{"compound": "gas-phase reaction Al(N(CH3)2)2Cp → Al(CH3NCH2)Cp + HN(CH3)2", "method": "ωB97M-V//PBE0-D3(BJ)", "remark": "this method missed its lab check on main-group barriers; the saddle lies below the separated products", "activation enthalpy ΔH‡ at 298 K, one step [kJ mol⁻¹]": 212.9}
{"compound": "gaseous RuEt", "system": "name: ethylruthenium", "method": "ωB97M-V//ωB97X-D3(BJ)", "remark": "a species has a lower, rearranged form; spin-contaminated", "energy change on structural relaxation of the anion after vertical electron attachment [eV]": -0.01}